Calculated properties

Mo₃Rh₂Co (space group P6̄m2, no. 187) / PBEsol / lowest optical phonon at the zone centre (negative if imaginary): 74.54 cm⁻¹
Cs₃AuI₂ (space group I4/mmm, no. 139) / r2SCAN-L / electron effective mass: 0.60 m_e
Sc3GeSe2 (space group Immm), -3% uniaxial strain along [100] / PBEsol / density of states within about 0.2 eV of the Fermi level: 0.341 states/eV per atom / energy relative to the unstrained cell: 6.727 meV/atom / uniaxial stress, positive in tension: -3.514 GPa
BaPdSi₃ (space group I4mm, no. 107) / r2SCAN+SOC / volume: 20.0 Å³/atom
RhSn₂ (space group I4/mcm, no. 140), (001)-plane biaxial strain: +2% / r2SCAN (remark: without LO-TO splitting) / highest zone-center phonon: 229 cm-1
AgBSe₂ (space group Cc, no. 9) / PBEsol (remark: without LO-TO splitting) / highest zone-center phonon: 796 cm-1
MoPt2-type VPt₂, (010)-plane biaxial strain: -2.25% / SG4 (remark: without LO-TO splitting) / highest zone-center phonon: 239 cm-1
In₂SeS (space group P2/m, no. 10) / SevenNet-0+D3(BJ) (machine-learned potential) / volume: 28.1 Å³/atom
AuPd2In3 (space group P4/mmm) / rVV10 / density of states within about 0.2 eV of the Fermi level: 0.313 states/eV per atom
ScCu₂Sn₃ (space group P6/mmm, no. 191), in the unit cell of ScCu₂Al₃ / PBEsol / lowest optical phonon at the zone centre (negative if imaginary): -138.2 cm⁻¹
Y₂ZnNi₃ (space group R3̄m, no. 166) / HSE06 / bulk modulus: 103 GPa
BaAl2O4 (space group P6322) / LDA / mean electronic relative permittivity: 3.055 / long-wavelength refractive index (mean over directions): 1.748 / birefringence (extraordinary less ordinary index): 0.012 [expt.: BaAl2O4 (P63): refractive index 1.683 (at 589 nm)]